When Mn8Fe6Si4Bi5 (#65) is calculated with DFT (r2SCAN), the density is 8.59 g/cm³, the energy above competing phases is 231 meV/atom, the cohesive energy is 3.62 eV/atom and the states at Fermi level is 0.51 per eV per atom.